Relaxed structures from a DFT study of interstitial H near the interface of amorphous HfO2 on amorphous SiO2

They can include metastable forms and reference structures, such as a clean host or a free molecule. Learned potentials proposed many of the starting structures, and made any amorphous part.

A periodic cell (HHf80O300Si70, net moment 1 μB), relaxed in HSE06:
451
Lattice="11 11 0 -11 11 0 0 0 24.3671" pbc="T T T"
O -3.965 14.687 0.08
O 7.018 14.683 0.05
Hf -2.966 18.353 0.141
Hf -2.978 7.36 0.157
Hf -7.72 10.766 0.234
Hf 3.35 10.781 0.218
Si -3.016 13.368 0.187
Si 7.988 13.383 0.175
O 0.757 19.703 0.473
O 1.177 3.278 0.563
O 0.84 8.778 0.616
O 1.204 14.277 0.561
Hf -6.687 7.612 0.889
Hf 4.335 7.605 0.899
O -3.988 12.259 0.925
O 7.038 12.268 0.934
O -1.702 2.819 1.067
Hf -0.419 4.644 1.15
O -1.701 13.801 1.073
Hf -0.41 15.622 1.144
O -4.779 8.015 1.213
O 6.25 8.033 1.198
O -9.421 11.261 1.266
O 1.689 11.289 1.288
Hf -0.211 21.321 1.283
O -1.997 8.707 1.417
Hf -0.146 10.464 1.429
O -1.964 19.722 1.385
O -2.29 5.833 1.506
Hf -3.742 10.09 1.49
Hf 7.274 10.1 1.471
O -2.281 16.837 1.488
O -7.588 9.285 1.867
O 3.521 9.32 1.85
O -7.051 11.893 1.876
O 4.022 11.923 1.862
O -2.002 11.144 1.983
O 9.047 11.149 1.96
Hf -8.807 13.104 2.078
Hf 2.267 13.129 2.058
O 0.649 5.887 2.286
O 0.652 16.859 2.286
O 3.436 6.725 2.469
O -6.825 14.389 2.514
O 4.165 14.401 2.532
O 3.447 17.709 2.47
Hf -5.365 12.959 2.695
Hf 5.667 12.976 2.707
O -5.186 10.8 2.925
O 5.861 10.82 2.928
O 0.136 12.341 2.889
O 0.209 20.099 2.945
O 0.194 1.508 2.962
O 0.187 9.149 3.013
O -3.637 14.012 2.967
O 7.393 14.028 2.984
Hf -1.744 1.892 3.092
Hf -1.774 12.882 3.105
O -1.167 4.134 3.225
Hf -3.083 4.98 3.246
Hf 1.62 7.645 3.22
O -1.193 15.121 3.214
Hf -3.108 15.965 3.209
Hf 1.639 18.618 3.23
O -3.477 9.149 3.316
O 7.552 9.148 3.284
O 1.586 3.515 3.415
Hf -1.676 8.304 3.42
O 1.48 14.436 3.398
Hf -1.659 19.284 3.409
Hf -7.295 10.461 3.5
Hf 3.743 10.479 3.49
O -5.028 16.508 3.623
Hf 3.992 5.086 3.668
O -5.002 5.518 3.651
Hf 4.032 16.11 3.688
O -8.467 12.012 3.926
O 2.551 12.029 3.903
Hf 0.402 5.004 4.324
O -2.645 6.689 4.349
Hf 0.386 15.976 4.319
O -2.658 17.672 4.315
O -0.079 7.117 4.401
O 2.764 8.79 4.433
O -2.832 11.6 4.367
O 8.204 11.595 4.35
O -0.079 18.099 4.401
O -8.252 8.761 4.463
O 2.197 6.008 4.594
O -5.658 12.696 4.628
O 5.35 12.708 4.628
O 2.196 16.972 4.582
Hf 6.691 10.106 4.84
Hf -4.343 10.117 4.854
Hf 1.115 1.994 4.995
Hf 1.124 12.968 4.988
O -1.006 2.338 5.185
O -6.332 10.181 5.215
O 4.701 10.185 5.203
O -0.999 13.323 5.156
O 3.893 3.906 5.328
O -1.718 9.105 5.321
O 3.888 14.898 5.324
O -1.715 20.083 5.301
O 6.158 8.188 5.443
O -3.349 15.432 5.42
O -3.335 4.448 5.45
O -4.857 8.187 5.465
O 4.491 6.308 5.571
O 4.483 17.301 5.57
Hf -4.447 6.242 5.721
O -10.716 11.182 5.703
O 0.288 11.168 5.693
Hf -4.449 17.24 5.673
O 1.279 3.892 5.819
O 1.28 14.874 5.808
O -0.807 5.312 6.022
O -0.818 16.293 6.01
Hf -6.882 8.379 6.135
Hf 4.129 8.387 6.127
Hf -1.798 11.337 6.078
Hf 9.201 11.371 6.085
Hf -1.161 7.311 6.216
Hf -1.165 18.296 6.211
Hf -6.548 13.214 6.343
Hf 4.452 13.211 6.344
Hf -1.894 3.634 6.586
Hf 2.762 5.168 6.586
O 2.429 12.649 6.612
O -8.568 12.657 6.619
Hf -1.916 14.62 6.561
Hf 2.755 16.157 6.582
O -3.699 10.659 6.696
O 7.304 10.676 6.683
O -2.931 6.805 7.072
O 0.468 8.054 7.132
O -2.617 12.837 7.149
O -2.946 17.787 7.052
O 0.459 19.049 7.119
Hf 0.835 10.091 7.242
O 8.373 12.857 7.158
O 2.783 9.722 7.339
Hf 0.812 21.091 7.252
O 3.153 7.034 7.438
O -8.238 9.708 7.36
O -6.113 11.573 7.537
O 4.888 11.571 7.537
O 3.168 18.018 7.454
O -5.076 13.893 7.589
O 5.915 13.893 7.592
O -1.184 10.332 7.772
O 9.798 10.337 7.767
O 3.435 3.696 7.938
O 5.083 8.749 7.89
O -5.924 8.759 7.893
O 3.428 14.693 7.934
O 0.019 3.067 8.015
O 1.271 5.515 8.033
O 0.023 14.055 8.009
O 1.256 16.527 8.012
O -5.144 5.784 8.058
O -5.165 16.779 8.09
Hf -4.229 11.985 8.228
Hf 6.766 11.989 8.235
Hf 1.838 2.257 8.501
O -2.182 4.266 8.496
Hf 1.84 13.253 8.504
O -2.183 15.272 8.459
O -10.118 11.484 8.701
O 0.904 11.467 8.701
Hf 1.68 7.421 8.786
Hf 1.678 18.431 8.779
Hf -6.974 10.341 8.945
Hf -3.203 17.046 8.949
Hf -3.193 6.05 8.959
Hf 4.032 10.344 8.95
Hf -0.162 4.644 9.247
Hf -5.872 15.015 9.234
Hf 5.123 15.013 9.241
Hf -0.167 15.646 9.219
O -1.19 6.512 9.255
Hf -6.09 7.374 9.327
Hf 4.911 7.378 9.338
O -1.202 17.509 9.251
O -7.671 12.274 9.51
O 3.338 12.278 9.517
O 0.436 8.945 9.595
O -4.904 10.456 9.587
O 6.092 10.455 9.598
O -2.562 12.121 9.643
O 8.439 12.139 9.641
O 0.43 19.958 9.564
O -7.805 8.485 9.665
O 3.192 8.494 9.653
Hf -0.894 10.814 9.742
Hf 10.087 10.828 9.743
O -4.062 7.615 9.797
O 6.938 7.61 9.812
O 3.806 5.79 9.926
O 3.835 16.779 9.923
O -5.022 13.211 10.042
O 5.98 13.219 10.044
O -4.119 4.641 10.183
O -4.104 15.626 10.182
O 1.398 3.544 10.29
O 1.401 14.558 10.264
O 1.08 6.272 10.489
O 1.092 17.291 10.48
O 9.064 9.282 10.645
Hf -3.018 13.907 10.577
Hf 7.988 13.928 10.57
O -1.923 9.276 10.66
O -1.141 3.705 10.895
Hf -0.576 7.678 10.898
O -1.156 14.716 10.872
Hf -0.581 18.695 10.883
Hf -3.938 9.36 10.982
Hf 7.055 9.358 11.018
O -6.998 14.638 10.999
O 3.995 14.637 11.011
O -0.16 11.936 11.142
O -0.173 0.913 11.166
O -5.869 8.339 11.283
O 5.117 8.338 11.292
O -7.102 10.583 11.269
O 3.895 10.587 11.283
Hf 2.601 5.067 11.427
Hf -6.802 12.668 11.39
Hf 4.197 12.668 11.408
Hf 2.615 16.082 11.444
Hf 0.287 2.625 11.912
O -2.03 6.621 11.856
Hf 0.282 13.656 11.873
O -2.007 17.661 11.894
Si -6.807 9.305 12.207
Si 4.194 9.311 12.225
O -3.648 10.882 12.166
O 7.375 10.91 12.159
O -8.615 12.903 12.366
O 2.383 12.902 12.379
O -3.141 13.428 12.435
O 7.871 13.456 12.43
O 0.369 7.833 12.596
O 0.373 18.941 12.561
O -5.557 12.557 12.896
O 5.461 12.571 12.9
O 1.056 15.391 12.93
O 0.995 4.353 13.008
O 3.467 5.9 12.989
O -3.726 8.188 12.95
O 7.271 8.225 12.973
O -8.049 8.699 13.04
Si -3.995 12.182 13.043
Si 7.027 12.205 13.042
O 3.505 16.902 13.016
O 2.941 8.721 13.054
Si -2.614 7.011 13.284
Si -2.59 18.085 13.314
O -5.766 9.73 13.41
O 5.254 9.751 13.402
O 0.343 1.94 13.807
O 1.677 10.816 13.827
Si 1.782 12.401 13.834
O 0.308 13.022 13.776
Si -9.141 12.431 13.862
O -9.049 10.855 13.984
O -3.304 5.8 14.091
Si 0.045 7.559 14.141
Si -4.806 8.655 14.127
Si 0.078 18.634 14.105
Si 6.187 8.688 14.193
O -1.335 15.198 14.208
O -3.264 16.891 14.159
Si 4.333 6.04 14.332
O 5.413 7.259 14.303
O -1.562 7.738 14.281
Si 2.188 9.4 14.334
O -1.521 18.814 14.293
O -1.358 4.149 14.413
O -5.603 7.294 14.392
Si -8.688 9.364 14.387
Si 0.259 15.59 14.378
Si 4.345 17.041 14.38
Si 0.244 4.541 14.482
O -3.554 11.913 14.574
O 7.485 11.955 14.574
O -5.942 15.605 14.569
O 5.044 15.594 14.632
O 0.455 17.167 14.616
O 0.419 6.121 14.723
O -8.171 13.108 14.938
O 0.939 8.612 14.962
O 2.765 12.921 14.978
O 0.988 19.654 14.95
Si -2.565 15.78 15.108
Si -2.64 4.794 15.184
O 7.265 9.401 15.209
O -3.914 9.366 15.27
O 3.235 9.587 15.539
O -7.617 9.36 15.594
O 3.503 6.341 15.712
H 5.232 8.899 15.688
Si -3.353 10.844 15.742
Si 7.817 10.871 15.701
O -3.754 14.836 15.702
O -3.804 3.818 15.783
O 0.713 14.918 15.772
O 3.543 17.339 15.774
O 0.752 3.88 15.869
Si -5.365 14.93 15.926
Si 5.578 14.884 15.994
O 9.375 10.962 16.158
O -5.986 13.472 16.247
O -1.824 10.919 16.296
O 4.91 13.431 16.293
O -2.051 5.646 16.426
Si -7.521 13.006 16.407
O -1.823 16.419 16.39
Si 3.36 12.993 16.473
O 0.269 12.492 16.834
O 0.455 1.42 16.891
O -4.257 11.239 17.013
O -7.73 11.541 17.018
Si -7.614 9.952 17.091
Si 3.353 10.035 17.077
O 7.048 11.232 17.068
Si 0.859 14.007 17.088
Si 0.995 2.948 17.159
Si 4.178 6.193 17.182
O 3.07 11.6 17.227
O -5.91 15.846 17.168
Si 4.313 17.231 17.205
O 2.459 14.013 17.347
O 5.035 15.772 17.252
O 2.6 2.955 17.383
O -5.423 7.227 17.379
Si 10.125 11.651 17.425
O 5.23 7.373 17.525
O 4.887 9.897 17.451
Si -1.008 11.7 17.464
O -6.219 9.664 17.791
Si -2.097 16.724 17.941
Si -2.01 5.755 18.026
O 2.472 9.07 18.005
O -8.669 9.163 18.024
Si 6.235 10.366 18.131
O -3.442 17.543 18.062
O -1.733 1.789 18.22
Si -4.832 10.325 18.189
O -1.884 12.843 18.234
O 3.043 6.428 18.314
O 0.108 14.529 18.433
O 3.257 17.63 18.356
O 0.275 3.433 18.532
O -0.671 6.519 18.5
O -3.904 9.046 18.531
O -0.88 17.588 18.514
O -3.222 6.573 18.622
Si -4.47 7.531 18.648
Si 6.425 7.491 18.605
O 6.981 9.005 18.586
O 10.427 10.532 18.559
O -0.588 10.654 18.628
O -2.178 4.299 18.676
O -2.335 15.368 18.775
Si 2.652 7.84 19.047
Si -1.224 3.081 19.06
Si -1.347 14.139 19.056
Si 2.601 18.943 19.066
O 5.972 11.268 19.424
O -5.019 11.239 19.484
O 1.214 18.505 19.683
O 1.279 7.629 19.803
Si -0.266 7.24 19.884
Si -0.334 18.218 19.883
O 5.982 7.039 20.099
O -5.192 7.234 20.058
Si -1.085 10.22 20.112
Si 9.92 10.208 20.066
O 3.75 8.316 20.15
O -1.08 8.611 20.179
O -7.459 8.455 20.297
O 8.432 10.766 20.335
O -1.079 19.609 20.253
O -2.571 10.758 20.428
Si 7.025 11.493 20.616
O -1.328 2.869 20.674
Si -3.982 11.491 20.676
O -1.351 13.887 20.668
O -3.805 13.077 20.8
O 7.208 13.074 20.776
O -0.498 6.203 21.111
Si 4.784 7.498 21.094
Si -6.344 7.607 21.116
O 10.909 10.937 21.125
O -0.544 17.155 21.091
O -0.101 10.887 21.215
Si -2.653 2.847 21.614
Si -2.662 13.85 21.63
O 3.958 6.247 21.692
O 3.909 17.294 21.689
O 6.356 10.905 21.947
O -3.214 4.312 21.977
O -4.673 10.943 22.015
O -3.218 15.314 22.002
O 5.434 8.452 22.25
O -5.629 8.491 22.289
O 0.985 1.881 22.584
Si -10.577 11.346 22.592
O 1.004 12.88 22.593
O 5.188 15.242 22.645
Si -0.344 17.579 22.646
O 1.02 18.514 22.561
Si -0.353 6.618 22.673
O 1.006 7.555 22.668
Si 0.437 11.345 22.659
O -5.811 15.202 22.691
O 2.584 4.112 22.784
O 2.586 15.127 22.769
Si 3.872 5.13 22.879
O -9.281 10.293 22.913
Si 3.866 16.158 22.856
Si -4.889 9.732 23.023
Si 6.158 9.712 22.979
O 1.744 10.306 22.974
O -2.469 13.051 23.043
O 8.531 13.055 23.034
Si -4.322 4.628 23.128
O -1.609 7.471 23.144
O -1.59 18.439 23.136
Si -4.323 15.617 23.155
Si 1.949 2.81 23.517
Si 1.973 13.819 23.509
Si 1.58 19.686 23.483
O -4.219 6.151 23.558
Si 1.595 8.713 23.585
O -4.232 17.147 23.569
O -0.242 5.372 23.708
O -0.217 16.349 23.698
O -7.84 8.629 23.84
O -3.523 9.346 23.802
O 7.519 9.341 23.773
O 10.427 11.024 23.789
O 3.195 8.63 23.855
O -0.524 11.065 23.893
O -7.936 12.8 24.121
O 3.108 12.828 24.11
O 5.289 10.298 24.228
O 3.921 5.928 24.272
O -5.768 10.284 24.282
O 3.921 16.935 24.262

A periodic cell (HHf80O300Si70, charge -1), relaxed in HSE06:
451
Lattice="11 11 0 -11 11 0 0 0 24.3671" pbc="T T T"
Hf -2.963 7.338 0.14
O -3.964 14.665 0.057
O 7.04 14.682 0.073
Hf -7.635 10.779 0.235
Hf 3.277 10.77 0.231
Si -2.988 13.371 0.178
Si 7.986 13.361 0.188
Hf -2.987 18.366 0.155
O 0.765 8.681 0.447
O 1.215 3.276 0.56
O 1.173 14.296 0.571
O 0.886 19.789 0.678
Hf -6.659 7.598 0.917
Hf 4.305 7.604 0.868
O -3.932 12.256 0.941
O 7.008 12.257 0.926
O -1.699 2.789 1.076
Hf -0.417 4.61 1.143
O -1.684 13.813 1.073
O -4.742 8.019 1.199
O 6.206 8.032 1.187
Hf -0.211 10.288 1.248
Hf -0.425 15.657 1.159
O -9.289 11.319 1.306
O 1.555 11.266 1.263
O -1.955 8.715 1.379
O -2.01 19.697 1.419
O -2.287 5.83 1.491
Hf -3.709 10.098 1.476
Hf 7.259 10.095 1.486
O -2.298 16.839 1.517
Hf -0.126 21.499 1.474
O 3.425 9.291 1.842
O -7.448 9.334 1.858
O -6.946 11.928 1.866
O 3.94 11.89 1.875
O -1.921 11.141 1.968
O 8.989 11.14 1.987
Hf 2.194 13.113 2.084
Hf -8.68 13.16 2.056
O 0.645 5.848 2.28
O 0.644 16.904 2.287
O 3.446 6.705 2.456
O -6.831 14.403 2.53
O 4.174 14.384 2.506
O 3.426 17.729 2.478
Hf -5.313 12.975 2.721
Hf 5.631 12.956 2.7
O 0.103 1.28 2.93
O 0.218 9.084 2.925
O -5.116 10.822 2.942
O 5.809 10.801 2.919
O 0.215 12.565 2.99
O -3.591 14.03 2.996
O 7.352 14.012 2.969
O 0.169 20.166 3.038
Hf -1.793 1.874 3.124
Hf -1.731 12.896 3.101
O -1.206 4.112 3.215
Hf -3.121 4.968 3.228
Hf 1.637 7.601 3.225
O -1.158 15.142 3.228
Hf 1.606 18.66 3.222
O -3.443 9.134 3.278
O 7.506 9.143 3.311
Hf -3.078 15.988 3.269
O 1.447 3.415 3.377
Hf -1.652 8.278 3.406
O 1.635 14.556 3.42
Hf -1.69 19.309 3.426
Hf -7.239 10.491 3.5
Hf 3.699 10.459 3.493
O -5.048 5.493 3.642
Hf 4.045 5.123 3.695
Hf 3.961 16.072 3.671
O -4.994 16.522 3.651
O -8.443 12.038 3.896
O 2.536 12.016 3.93
Hf 0.376 4.962 4.314
O -2.65 6.669 4.315
O -2.787 11.592 4.349
Hf 0.402 16.019 4.331
O -0.076 7.092 4.396
O -8.231 8.805 4.425
O 2.75 8.755 4.441
O 8.154 11.593 4.377
O -2.644 17.695 4.369
O -0.088 18.127 4.403
O 2.193 5.959 4.568
O -5.663 12.713 4.628
O 5.336 12.7 4.631
O 2.185 17.028 4.605
Hf -4.292 10.082 4.851
Hf 6.649 10.11 4.86
Hf 1.106 1.938 4.982
Hf 1.118 13.007 5
O -1.014 2.314 5.159
O -6.283 10.182 5.211
O 4.661 10.183 5.206
O -1.009 13.349 5.201
O 3.876 3.89 5.306
O -1.721 9.082 5.292
O 3.891 14.911 5.34
O -1.743 20.111 5.328
O -3.35 4.434 5.43
O -4.851 8.169 5.448
O 6.136 8.183 5.471
O -3.331 15.457 5.467
O 4.487 6.287 5.571
O 4.461 17.318 5.573
Hf -4.48 6.217 5.705
O -10.728 11.162 5.748
O 0.282 11.192 5.699
O 1.275 3.855 5.789
O 1.273 14.902 5.822
Hf -4.444 17.243 5.761
O -0.822 5.286 6.008
O -0.809 16.324 6.027
Hf -6.887 8.389 6.126
Hf 4.108 8.386 6.137
Hf 9.18 11.325 6.101
Hf -1.798 11.391 6.091
Hf -1.173 7.288 6.198
Hf -1.168 18.32 6.229
Hf -6.565 13.216 6.349
Hf 4.449 13.208 6.351
Hf -1.914 3.603 6.576
Hf 2.743 5.147 6.571
O -8.583 12.64 6.61
O 2.426 12.668 6.626
Hf -1.886 14.652 6.615
Hf 2.759 16.176 6.598
O -3.69 10.683 6.683
O 7.273 10.653 6.707
O -2.949 6.798 7.043
O 0.439 8.056 7.112
O 8.351 12.834 7.144
O -2.929 17.822 7.099
O 0.467 19.053 7.131
Hf 0.814 10.096 7.245
O -2.631 12.872 7.167
O 2.757 9.718 7.327
Hf 0.797 21.093 7.32
O 3.122 7.024 7.401
O -8.242 9.73 7.358
O -6.109 11.577 7.533
O 4.865 11.568 7.546
O 3.169 18.036 7.473
O -5.09 13.905 7.579
O 5.906 13.887 7.599
O 9.769 10.321 7.803
O -1.202 10.359 7.771
O 3.428 3.687 7.914
O -5.924 8.766 7.882
O 5.063 8.762 7.891
O 3.422 14.705 7.947
O -0.007 3.069 7.979
O 1.249 5.508 8.002
O -5.163 5.788 8.038
O 0.017 14.079 8.028
O 1.265 16.524 8.027
O -5.124 16.798 8.054
Hf -4.235 12.006 8.234
Hf 6.738 11.967 8.261
Hf 1.812 2.25 8.494
O -2.205 4.271 8.472
Hf 1.839 13.262 8.515
O -2.18 15.288 8.52
O -10.161 11.504 8.742
O 0.892 11.481 8.702
Hf 1.659 7.42 8.755
Hf 1.666 18.424 8.801
Hf -3.209 6.06 8.93
Hf -6.971 10.346 8.94
Hf 4.014 10.337 8.973
Hf -3.188 17.099 9.01
Hf -0.183 4.646 9.216
O -1.21 6.515 9.248
Hf -5.873 15.029 9.223
O -1.166 17.533 9.235
Hf -6.101 7.376 9.317
Hf 4.907 7.382 9.329
Hf 5.107 15.01 9.25
Hf -0.155 15.661 9.263
O -7.68 12.274 9.495
O 3.331 12.289 9.523
O 3.157 8.476 9.614
O 0.421 8.956 9.56
O -4.893 10.464 9.581
O -2.555 12.148 9.65
O 8.427 12.171 9.623
O 0.425 19.956 9.576
O -7.807 8.492 9.665
O 6.028 10.481 9.665
Hf -0.9 10.836 9.746
O -4.069 7.62 9.786
O 6.93 7.657 9.827
Hf 10.008 10.822 9.789
O 3.816 5.77 9.877
O 3.836 16.778 9.939
O -5.016 13.224 10.027
O 5.972 13.236 10.045
O 1.382 3.532 10.243
O -4.134 4.667 10.169
O -4.126 15.651 10.187
O 1.409 14.549 10.296
O 1.071 6.28 10.465
O 1.095 17.265 10.485
O -1.928 9.286 10.649
Hf -3.007 13.942 10.57
Hf 7.966 13.956 10.555
O 9.032 9.259 10.692
O -1.149 3.717 10.862
Hf -0.567 7.696 10.887
O -1.135 14.706 10.907
Hf -0.607 18.7 10.9
Hf -3.94 9.366 10.979
O -7.008 14.634 10.976
O 3.993 14.627 11.032
O -0.204 0.898 11.193
O 5.029 8.27 11.227
Hf 6.984 9.357 11.199
O -0.149 11.928 11.163
O -5.868 8.344 11.282
O -7.085 10.593 11.252
O 3.799 10.555 11.277
Hf 2.594 5.064 11.41
Hf 4.195 12.643 11.412
Hf -6.807 12.675 11.382
Hf 2.618 16.081 11.46
O -2.01 17.561 11.82
Hf 0.269 2.63 11.869
O -1.993 6.658 11.896
Hf 0.303 13.642 11.912
O 7.572 11.017 12.082
Si -6.809 9.315 12.198
Si 4.205 9.286 12.2
O -3.645 10.885 12.17
O -8.624 12.893 12.348
O 2.408 12.903 12.428
O -3.135 13.436 12.424
O 7.835 13.569 12.427
O 0.409 7.939 12.563
O 0.391 18.814 12.567
O 1.03 4.363 12.916
O 7.322 8.163 12.922
O 5.499 12.512 12.855
O -5.552 12.565 12.882
O 3.435 5.848 12.983
O -3.726 8.207 12.967
O -8.081 8.735 12.997
Si -3.989 12.194 13.037
Si 7.091 12.236 13.01
O 1.041 15.374 12.988
O 3.515 16.952 13
O 5.502 9.741 13.088
O 3.076 8.735 13.205
Si -2.618 17.98 13.247
Si -2.574 7.076 13.317
O -5.772 9.743 13.405
O 0.327 2.017 13.786
O 1.68 10.784 13.809
Si -9.184 12.433 13.835
O 0.339 13.009 13.824
O -9.215 10.851 13.908
Si 1.807 12.368 13.873
O 5.484 7.174 14.018
Si 0.09 7.61 14.101
Si -4.798 8.697 14.142
O -3.292 16.759 14.056
Si 0.076 18.535 14.115
O -1.335 4.152 14.245
O -3.244 5.886 14.167
Si 4.396 6.035 14.27
O -1.511 7.834 14.278
Si 6.158 8.697 14.263
Si -8.776 9.384 14.326
O -1.522 18.625 14.256
Si 0.262 4.549 14.381
Si 2.24 9.425 14.422
O -1.322 15.178 14.408
Si 4.344 17.09 14.37
O -5.612 7.35 14.455
O 7.549 12.024 14.542
Si 0.281 15.55 14.467
O 0.421 6.132 14.596
O -3.545 11.937 14.573
O -5.981 15.553 14.58
O 5.093 15.663 14.58
O 0.518 17.12 14.719
O -8.2 13.044 14.933
O 0.939 19.631 14.919
O 1.001 8.582 14.993
O 7.511 9.417 14.977
O 2.805 12.809 15.042
Si -2.556 4.771 15.126
Si -2.624 15.803 15.171
O -3.879 9.412 15.266
H 5.298 9.015 15.396
O -7.686 9.442 15.505
Si 7.781 10.856 15.624
O -3.753 3.852 15.735
O 3.669 6.456 15.687
O 3.178 9.724 15.678
Si -3.224 10.865 15.713
O 3.478 17.317 15.739
O 0.75 3.927 15.792
O -3.792 14.82 15.758
O 0.77 14.868 15.847
Si -5.416 14.881 15.944
Si 5.637 14.953 15.934
O -1.648 10.947 16.138
O 5.002 13.495 16.208
O 9.258 11 16.294
O -6.048 13.415 16.276
O -1.811 5.426 16.399
Si -7.603 12.992 16.429
O -2.058 16.653 16.431
Si 3.501 12.985 16.486
O 6.74 11.123 16.838
O 0.34 1.514 16.869
O 0.457 12.408 16.879
Si -7.594 9.982 17.014
Si 0.92 3.024 17.114
Si 4.395 6.28 17.127
O -3.93 11.244 17.107
O -7.914 11.55 17.069
Si 0.998 13.944 17.139
Si 3.372 10.056 17.226
O -5.978 15.778 17.186
O 5.081 15.843 17.19
Si 4.165 17.187 17.204
O 5.723 7.178 17.34
O 2.52 2.988 17.362
O -6.082 9.891 17.45
Si -0.883 11.638 17.402
O 3.404 11.65 17.368
O 2.599 14.011 17.352
Si 10.056 11.729 17.482
O -5.789 7.369 17.551
O 4.789 9.591 17.795
Si -2.094 5.731 17.948
O -8.493 9.066 17.982
Si -1.975 16.75 18.029
O -3.469 6.498 18.063
O 2.319 9.231 18.13
Si -4.747 10.345 18.142
Si 6.201 10.288 18.079
O -1.729 12.775 18.212
O -1.824 1.864 18.26
O 3.343 6.715 18.272
O 3.034 17.419 18.341
O 0.171 3.551 18.465
O -0.903 6.637 18.511
O 7.146 9.043 18.497
O -0.578 10.518 18.534
O 0.279 14.418 18.516
O -0.611 17.482 18.496
Si -4.578 7.476 18.608
Si 6.6 7.527 18.645
O -3.992 8.981 18.581
O 10.471 10.668 18.638
O -2.167 15.286 18.66
O -3.135 17.588 18.703
O -2.28 4.382 18.802
Si -1.217 14.069 19.049
Si 2.668 18.854 19.045
Si -1.289 3.156 19.081
Si 2.636 7.942 19.07
O 6.072 11.275 19.338
O -5.01 11.226 19.452
O 1.267 7.39 19.644
O 1.296 18.663 19.813
Si -0.293 7.205 19.878
Si -0.24 18.237 19.875
O 5.829 7.254 20.036
O -5.007 7.039 20.113
Si -1.043 10.211 20.056
Si 9.949 10.211 20.104
O -7.235 8.325 20.154
O -1.07 19.601 20.152
O 3.544 8.428 20.334
O -0.972 8.621 20.278
O -2.541 10.733 20.346
O 8.467 10.757 20.408
Si -3.946 11.47 20.625
Si 7.04 11.47 20.594
O -1.324 2.885 20.692
O -1.313 13.869 20.666
O -3.761 13.054 20.768
O 7.212 13.052 20.792
O -0.539 6.144 21.084
Si -6.208 7.505 21.1
Si 4.683 7.581 21.114
O -0.061 10.981 21.093
O -0.472 17.212 21.114
O -0.082 21.854 21.239
Si -2.653 2.827 21.628
Si -2.636 13.839 21.611
O 3.953 6.246 21.661
O 3.962 17.258 21.706
O 6.306 10.866 21.889
O -3.219 4.291 21.992
O -4.609 10.912 21.971
O -3.211 15.298 21.978
O 5.389 8.436 22.314
O -5.557 8.462 22.254
O 1.025 7.508 22.536
O 1.015 1.862 22.602
Si -0.342 6.571 22.639
Si 0.431 11.354 22.578
O 0.985 12.891 22.597
Si -10.554 11.328 22.68
O -5.802 15.206 22.665
O 5.19 15.199 22.687
Si -0.36 17.628 22.678
O 0.995 18.569 22.709
O 2.593 4.109 22.755
Si 3.878 5.132 22.846
O 2.584 15.123 22.792
O 1.723 10.294 22.899
Si 3.879 16.134 22.886
Si -4.829 9.713 22.989
Si 6.11 9.728 22.984
O -9.242 10.299 23.008
O 8.531 13.032 23.047
O -2.445 13.052 23.034
Si -4.318 4.606 23.145
O -1.585 7.432 23.134
Si -4.313 15.607 23.137
O -1.626 18.476 23.131
Si 1.982 2.809 23.51
Si 1.588 8.681 23.456
Si 1.946 13.824 23.53
O -4.219 6.138 23.551
O -4.215 17.128 23.572
Si 1.606 19.712 23.627
O -0.215 5.344 23.697
O -0.258 16.381 23.713
O 3.164 8.625 23.82
O -3.472 9.333 23.785
O 7.469 9.367 23.793
O -0.577 11.003 23.757
O -7.79 8.62 23.87
O 10.492 11.053 23.92
O -7.873 12.833 24.119
O 3.057 12.815 24.138
O 3.915 5.926 24.243
O -5.697 10.304 24.236
O 5.214 10.332 24.204
O 3.938 16.92 24.285
